Computed values

| crystal | space group | functional | result |
|---|---|---|---|
| (001) triclinic NaNdS2O8 surface | P-1, no. 2 | the study of adsorption in HSE06+D4 (starting from r²SCAN's structures) | H2O adsorption energy (HSE06+D4) -0.97 eV; NH3 adsorption energy (HSE06+D4) -1.19 eV; HSE06+D4 adsorption energy difference (H2O minus NH3) 0.23 eV |
| (130) orthorhombic ZnMg2O3 surface | Immm, no. 71 | the study of adsorption in HSE06+D4 (starting from r²SCAN's structures) | H2O adsorption energy (HSE06+D4) -0.63 eV |